DFT results

PBE predicts that the neutral Sr vacancy in ordered Ba$_{0.5}$Sr$_{0.5}$Si$_{2}$ (space group I$\bar{4}$m2) (supercell of 30 atoms) has an electronic DOS in a window of about ±0.4 eV centered on the Fermi energy of 0.373 states/eV per atom. PBEsol gives a (11$\bar{2}$0) thin film of tungsten phosphide WP (approximately 10 Å thick) an a of 3.193 Å, a lattice constant b of 5.559 Å, an avg. NN distance r$_{NN}$ of 2.420 Å and a geometric thickness (center to center of the outermost atoms) of 8.476 Å.